| Crystal | Space group | Method | Remark | Energy of mixing ΔE_mix (reference states: PtS2 and PtSe2, both in space group P-3m1) [meV atom⁻¹] |
|---|---|---|---|---|
| ordered PtSe0.5S1.5 | P-3m1 | LDA | doubtful: it includes the strain energy of another functional's geometry | 3.083 |